crystal & system & functional & no. of broken back bonds (whole cell) \\
\hline
initially bare monoclinic HfO2(-111), after replacing 0.8 O per nm² by 2 Br each & 1.31 nm² cell & r2SCAN+rVV10 & 0.0 \\